Compound, System, Theory, Remark, Result
bare (0001) face of beta-Si3N4, "surface Si atom (bonded to H and 3 N; 0.2 Å below the adsorbate-free surface's top heavy atom; one of 2 alike) beside reacted Si2H6 (split into SiH2 (on N and Si), H (on Si) and SiH3 (on N and Si)), coverage 0.67 × 10¹⁴ cm⁻²", r2SCAN+rVV10, "the surface is metastable, as it has a lower form; other products may be lower", Si–H bond length 1.46 angstrom; shortest Si-N bond distance 1.73 angstrom; longest Si–N bond length 1.81 angstrom
pristine Ru(0001), "Si atom (bonded to 2 H and 2 N) of intact adsorbed SiH2(NHtBu)2, coverage 0.63 × 10¹⁴ cm⁻²", r2SCAN+rVV10, "at best metastable, as a reacted form is lower", Si–H bond length 1.48 angstrom; shortest Si-N bond distance 1.72 angstrom; longest Si–N bond length 1.73 angstrom; height relative to the topmost heavy atom of the surface before adsorption 4.9 angstrom